copper indium aluminum oxide CuIn$_2$AlO$_5$ (P$\bar{6}$m2)
functional: DFT (r2SCAN)
modulus of elasticity in shear: 55 GPa
Young modulus: 149 GPa